Formula & Symmetry & Theory & Remark & Result & experiment \\
\hline
C3Hf2N11Si8SmYb & P1, #1 & DFT-r2SCAN & - & lattice thermal conductivity along a at 300 K by the Boltzmann equation in r2SCAN 2.05 W/(m K); lattice thermal conductivity along b at 300 K by the Boltzmann equation in r2SCAN 2.04 W/(m K); lattice thermal conductivity along c at 300 K by the Boltzmann equation in r2SCAN 1.73 W/(m K); free path beyond which half of the heat is carried at 300 K by the Boltzmann equation in r2SCAN 2.4 nm; mean lattice thermal conductivity with one isotope of each element at 300 K by the Boltzmann equation in r2SCAN 1.97 W/(m K); share of the heat-carrying phonons' scattering that is by four-phonon collisions at 300 K by the Boltzmann equation in r2SCAN 10.1 % & - \\
InNOZn & Pca21, #29 & DFT-r2SCAN & - & lattice thermal conductivity along a at 300 K by the Boltzmann equation in r2SCAN 24.69 W/(m K); lattice thermal conductivity along b at 300 K by the Boltzmann equation in r2SCAN 22.83 W/(m K); lattice thermal conductivity along c at 300 K by the Boltzmann equation in r2SCAN 27.45 W/(m K); free path beyond which half of the heat is carried at 300 K by the Boltzmann equation in r2SCAN 126.9 nm; mean lattice thermal conductivity with one isotope of each element at 300 K by the Boltzmann equation in r2SCAN 26.06 W/(m K); share of the heat-carrying phonons' scattering that is by four-phonon collisions at 300 K by the Boltzmann equation in r2SCAN 7.8 % & - \\
Be6O8Si & Pmn21, #31 & DFT-r2SCAN & - & lattice thermal conductivity along a at 300 K by the Boltzmann equation in r2SCAN 74.16 W/(m K); lattice thermal conductivity along b at 300 K by the Boltzmann equation in r2SCAN 55.30 W/(m K); lattice thermal conductivity along c at 300 K by the Boltzmann equation in r2SCAN 108.01 W/(m K); free path beyond which half of the heat is carried at 300 K by the Boltzmann equation in r2SCAN 147.4 nm; mean lattice thermal conductivity with one isotope of each element at 300 K by the Boltzmann equation in r2SCAN 81.94 W/(m K); share of the heat-carrying phonons' scattering that is by four-phonon collisions at 300 K by the Boltzmann equation in r2SCAN 2.0 % & - \\
BLaO5Si stillwellite & P31, #144 & DFT-r2SCAN & - & lattice thermal conductivity along a at 300 K by the Boltzmann equation in r2SCAN 3.07 W/(m K); lattice thermal conductivity along b at 300 K by the Boltzmann equation in r2SCAN 3.07 W/(m K); lattice thermal conductivity along c at 300 K by the Boltzmann equation in r2SCAN 5.30 W/(m K); free path beyond which half of the heat is carried at 300 K by the Boltzmann equation in r2SCAN 31.6 nm; mean lattice thermal conductivity with one isotope of each element at 300 K by the Boltzmann equation in r2SCAN 3.84 W/(m K); share of the heat-carrying phonons' scattering that is by four-phonon collisions at 300 K by the Boltzmann equation in r2SCAN 6.6 % & - \\
Al4GeO8 & P42/nnm & DFT-r2SCAN & - & lattice thermal conductivity along a at 300 K by the Boltzmann equation in r2SCAN 32.80 W/(m K); lattice thermal conductivity along b at 300 K by the Boltzmann equation in r2SCAN 32.80 W/(m K); lattice thermal conductivity along c at 300 K by the Boltzmann equation in r2SCAN 30.62 W/(m K); free path beyond which half of the heat is carried at 300 K by the Boltzmann equation in r2SCAN 163.8 nm; mean lattice thermal conductivity with one isotope of each element at 300 K by the Boltzmann equation in r2SCAN 32.89 W/(m K); share of the heat-carrying phonons' scattering that is by four-phonon collisions at 300 K by the Boltzmann equation in r2SCAN 1.8 % & - \\
IrPTe & Pbca, #61 & DFT-r2SCAN & - & lattice thermal conductivity along a at 300 K by the Boltzmann equation in r2SCAN 27.49 W/(m K); lattice thermal conductivity along b at 300 K by the Boltzmann equation in r2SCAN 29.72 W/(m K); lattice thermal conductivity along c at 300 K by the Boltzmann equation in r2SCAN 17.05 W/(m K); free path beyond which half of the heat is carried at 300 K by the Boltzmann equation in r2SCAN 119.5 nm; mean lattice thermal conductivity with one isotope of each element at 300 K by the Boltzmann equation in r2SCAN 26.63 W/(m K); share of the heat-carrying phonons' scattering that is by four-phonon collisions in r2SCAN at 300 K 5 % & - \\
LaY3Rh3PtSbTe3 & P63mc & r²SCAN+rVV10 & without scattering by electrons; metallic, and in good metals electrons carry most of the heat; the lattice part leaves out scattering by electrons, so may be too high & lattice thermal conductivity along a at 300 K by the Boltzmann equation in r2SCAN 2.60 W/(m K); lattice thermal conductivity along b at 300 K by the Boltzmann equation in r2SCAN 2.60 W/(m K); lattice thermal conductivity along c at 300 K by the Boltzmann equation in r2SCAN 1.34 W/(m K); mean lattice thermal conductivity with one isotope of each element at 300 K by the Boltzmann equation in r2SCAN 2.19 W/(m K); lattice thermal conductivity in its best direction at 300 K by the Boltzmann equation in r2SCAN 2.60 W/(m K) & - \\
Ge2IrPtTaTi & Pmc21, #26 & DFT-r2SCAN & without scattering by electrons; metallic, and in good metals electrons carry most of the heat; the lattice part leaves out scattering by electrons, so may be too high & lattice thermal conductivity along a at 300 K by the Boltzmann equation in r2SCAN 4.92 W/(m K); lattice thermal conductivity along b at 300 K by the Boltzmann equation in r2SCAN 4.91 W/(m K); lattice thermal conductivity along c at 300 K by the Boltzmann equation in r2SCAN 5.35 W/(m K); mean lattice thermal conductivity with one isotope of each element at 300 K by the Boltzmann equation in r2SCAN 5.10 W/(m K); lattice thermal conductivity in its best direction at 300 K by the Boltzmann equation in r2SCAN 5.35 W/(m K) & - \\
reidite (O4SiZr) & I41/a, #88 & DFT-r2SCAN & - & lattice thermal conductivity along a at 300 K by the Boltzmann equation in r2SCAN 18.24 W/(m K); lattice thermal conductivity along b at 300 K by the Boltzmann equation in r2SCAN 18.24 W/(m K); lattice thermal conductivity along c at 300 K by the Boltzmann equation in r2SCAN 12.13 W/(m K); free path beyond which half of the heat is carried at 300 K by the Boltzmann equation in r2SCAN 53.3 nm; mean lattice thermal conductivity with one isotope of each element at 300 K by the Boltzmann equation in r2SCAN 16.52 W/(m K); share of the heat-carrying phonons' scattering that is by four-phonon collisions at 300 K by the Boltzmann equation in r2SCAN 1.9 % & O4SiZr (zircon, I41/amd): thermal conductivity 0.0401 W/(cm K), or 4.01 W/(m K) (single crystal, in the basal plane, 318.7 K, natural crystal with some impurity), thermal conductivity 4.05 W/(m K) (single crystal, along c, 311 K, natural mineral, high vacuum apparatus) \\
Lu2SiO5 & P21/c & DFT-r2SCAN & - & lattice thermal conductivity along a at 300 K by the Boltzmann equation in r2SCAN 3.00 W/(m K); lattice thermal conductivity along b at 300 K by the Boltzmann equation in r2SCAN 4.70 W/(m K); lattice thermal conductivity along c at 300 K by the Boltzmann equation in r2SCAN 3.81 W/(m K); free path beyond which half of the heat is carried at 300 K by the Boltzmann equation in r2SCAN 45.7 nm; mean lattice thermal conductivity with one isotope of each element at 300 K by the Boltzmann equation in r2SCAN 3.79 W/(m K); share of the heat-carrying phonons' scattering that is by four-phonon collisions at 300 K by the Boltzmann equation in r2SCAN 8.2 % & Lu2SiO5 (monoclinic C, C2/c): thermal conductivity 5.3 W/(m K) (single crystal) \\
magnesium aluminum telluride (MgAl2Te4) & I-42m, #121 & r²SCAN+rVV10 & - & lattice thermal conductivity along a at 300 K by the Boltzmann equation in r2SCAN 9.48 W/(m K); lattice thermal conductivity along b at 300 K by the Boltzmann equation in r2SCAN 9.48 W/(m K); lattice thermal conductivity along c at 300 K by the Boltzmann equation in r2SCAN 4.03 W/(m K); free path beyond which half of the heat is carried at 300 K by the Boltzmann equation in r2SCAN 50.9 nm; mean lattice thermal conductivity with one isotope of each element at 300 K by the Boltzmann equation in r2SCAN 8.01 W/(m K); share of the heat-carrying phonons' scattering that is by four-phonon collisions at 300 K by the Boltzmann equation in r2SCAN 10.0 % & - \\
AgAs2AuTe2 & P21, #4 & r²SCAN+rVV10 & without scattering by electrons & lattice thermal conductivity along a at 300 K by the Boltzmann equation in r2SCAN 1.60 W/(m K); lattice thermal conductivity along b at 300 K by the Boltzmann equation in r2SCAN 1.86 W/(m K); lattice thermal conductivity along c at 300 K by the Boltzmann equation in r2SCAN 0.34 W/(m K); mean lattice thermal conductivity with one isotope of each element at 300 K by the Boltzmann equation in r2SCAN 1.27 W/(m K); lattice thermal conductivity in its best direction at 300 K by the Boltzmann equation in r2SCAN 1.86 W/(m K) & - \\
2H-AlCuO2 & - & DFT-r2SCAN & - & lattice thermal conductivity along a at 300 K by the Boltzmann equation in r2SCAN 56.22 W/(m K); lattice thermal conductivity along b at 300 K by the Boltzmann equation in r2SCAN 56.22 W/(m K); lattice thermal conductivity along c at 300 K by the Boltzmann equation in r2SCAN 79.10 W/(m K); free path beyond which half of the heat is carried at 300 K by the Boltzmann equation in r2SCAN 77.6 nm; mean lattice thermal conductivity with one isotope of each element at 300 K by the Boltzmann equation in r2SCAN 64.85 W/(m K); share of the heat-carrying phonons' scattering that is by four-phonon collisions at 300 K by the Boltzmann equation in r2SCAN 8.5 % & AlCuO2 (delafossite, R-3m): thermal conductivity 3.5 W/(m K) (298 K, bulk material) \\
NbSeBr3 & P2/c & r²SCAN+rVV10 & - & lattice thermal conductivity along a at 300 K by the Boltzmann equation in r2SCAN 0.78 W/(m K); lattice thermal conductivity along b at 300 K by the Boltzmann equation in r2SCAN 0.41 W/(m K); lattice thermal conductivity along c at 300 K by the Boltzmann equation in r2SCAN 1.64 W/(m K); free path beyond which half of the heat is carried at 300 K by the Boltzmann equation in r2SCAN 19.9 nm; mean lattice thermal conductivity with one isotope of each element at 300 K by the Boltzmann equation in r2SCAN 0.93 W/(m K); share of the heat-carrying phonons' scattering that is by four-phonon collisions at 300 K by the Boltzmann equation in r2SCAN 10.0 % & - \\
ordered Sn0.5Ge0.5Te & P63mc, #186 & r²SCAN+rVV10 & - & lattice thermal conductivity along a at 300 K by the Boltzmann equation in r2SCAN 4.41 W/(m K); lattice thermal conductivity along b at 300 K by the Boltzmann equation in r2SCAN 4.41 W/(m K); lattice thermal conductivity along c at 300 K by the Boltzmann equation in r2SCAN 0.67 W/(m K); free path beyond which half of the heat is carried at 300 K by the Boltzmann equation in r2SCAN 34.1 nm; mean lattice thermal conductivity with one isotope of each element at 300 K by the Boltzmann equation in r2SCAN 3.22 W/(m K); share of the heat-carrying phonons' scattering that is by four-phonon collisions at 300 K by the Boltzmann equation in r2SCAN 7.5 % & - \\
antifluorite K2O & - & DFT-r2SCAN & - & lattice thermal conductivity along a at 300 K by the Boltzmann equation in r2SCAN 3.89 W/(m K); lattice thermal conductivity along b at 300 K by the Boltzmann equation in r2SCAN 3.89 W/(m K); lattice thermal conductivity along c at 300 K by the Boltzmann equation in r2SCAN 3.89 W/(m K); free path beyond which half of the heat is carried at 300 K by the Boltzmann equation in r2SCAN 10.2 nm; mean lattice thermal conductivity with one isotope of each element at 300 K by the Boltzmann equation in r2SCAN 3.91 W/(m K); share of the heat-carrying phonons' scattering that is by four-phonon collisions at 300 K by the Boltzmann equation in r2SCAN 16.0 % & - \\